crystal & symmetry & case & functional & elastic modulus E in the small-strain limit [GPa] \\
\hline
TiB₂ & P6/mmm & AlB2-type structure, in tension along [10-10], other stresses relaxed & r2SCAN & 652 \\